First-principles data

DFT-r2SCAN run on rhombohedral double perovskite Ba2BiTaO6, substitutional lead on the bismuth site, 1-in-4 replacement finished: unit-cell parameter a = 6.093 Å, length of lattice vector c = 14.71 Å, avg. dopant–NN distance (6 neighbors) = 2.333 Å, volumetric strain based on volume per atom = -0.267 %